DFT results

formula & space group & theory & remark & formation energy from the elements [eV per atom] \\
\hline
ordered In$_{0.25}$Ga$_{0.25}$Al$_{0.5}$P & R3m & GGA-PBEsol & - & -0.42 \\
C$_3$H$_3$P$_7$S$_3$ & P$\bar{1}$ & r2SCAN+rVV10 & - & 0.15 \\
Ba$_2$PtCuSb$_2$ & P$\bar{6}$m2 & r²SCAN & - & -0.97 \\
PdNiIn2Bi & P3m1 & PET-OMat-S (machine-learned potential) & - & -0.16 \\
In$_4$AsSb$_3$ & Pc & r²SCAN & - & -0.27 \\
YZn2Ga & Cmcm & GGA-PBEsol & - & -0.49 \\
HgIn4P4Te & R3m & r²SCAN & - & -0.31 \\
Sr$_3$Ni & P6$_3$22 & optB88-vdW & doubtful: it includes the strain energy of another functional's geometry & -0.09 \\
SnBiS & C2/m & rev-vdW-DF2 & - & -0.20 \\
FeRh$_4$ZnSn$_2$ & P4/mmm & GGA-PBEsol & not the ground state & -0.38 \\
Ti2InGe & P4/mmm & LDA & doubtful: it includes the strain energy of another functional's geometry & -0.41 \\
CTAS (Ca$_3$Al$_3$Si$_2$TaO$_{14}$) & - & GGA-PBEsol & - & -3.13 \\
CaYB$_2$O$_6$ & R$\bar{3}$ & OFR2 & - & -2.76 \\
CaNi2GeSi & P4/nmm & HSE & - & -0.55 \\
Rb2Sn3Te5 & C2/m & r²SCAN & - & -0.60 \\
HfZrTaS$_6$ & R3 & rev-vdW-DF2 & - & -1.51 \\